| compound | symmetry | case | method | remark | result |
|---|---|---|---|---|---|
| (NH4)2CdW6(S2)6S2Cl12 | R-3 | - | HSE06+D3 | - | volume 20.2 Å³/atom |
| MgMo3B8 | Fmmm | - | r2SCAN meta-GGA | - | net moment 0.00 μB/atom |
| Cd6Zn(SH)S6Cl | Cm | - | HSE06 hybrid DFT | - | theoretical least direct gap 2.47 eV; theoretical band gap with spin-orbit coupling 2.46 eV |
| Ge5O8(OH)4 | P-1 | - | r2SCAN+rVV10 | - | energy of formation -1.64 eV/atom |
| Cs2MgCl4 | Pnma | (210) surface | r2SCAN+rVV10 | - | surface energy 0.22 J/m2 |
| Ca4Cd2As2Te3 | P-3m1 | - | r2SCAN+rVV10 | - | volume 28.1 Å³/atom |
| NaTiVO4 | Pnma | - | r2SCAN meta-GGA | - | energy of formation -2.83 eV/atom |
| Y3Pt8Ga3 | Pm-3m | - | r2SCAN meta-GGA | - | theoretical band gap 0.00 eV |
| Ba5Sn3 | P6_3/mcm | - | r2SCAN+rVV10 | the magnetic order is undecided | net moment 0.08 μB/atom |
| Co2MoO4(TeO3) | R3 | - | r2SCAN+U+rVV10 | the magnetic order is undecided | largest atomic moment 2.59 μB; magnetisation 0.44 T; lead of parallel spins over the best other order 0.0 meV per magnetic atom |
| Th3MnSi5 | Fdd2 | - | r2SCAN meta-GGA | - | energy of formation -0.64 eV/atom |
| BaSrCaMgSi2O8 | P3m1 | - | r2SCAN meta-GGA | - | density 4.41 g/cm³; energy above competing phases 14 meV/atom; cohesive energy 6.07 eV/atom |
| Na4TiO4 | Cmcm | - | PBE0 | - | theoretical band gap 5.58 eV |
| Fe2NiRhAs8 | P-1 | - | r2SCAN meta-GGA | - | net moment 0.00 μB/atom |
| CrZr3N6 | Cmc2_1 | - | r2SCAN meta-GGA | - | density 5.70 g/cm³; energy above competing phases 86 meV/atom; cohesive energy 6.28 eV/atom |
| Zr5Al2C3 | R-3m | - | r2SCAN meta-GGA | - | net moment 0.00 μB/atom |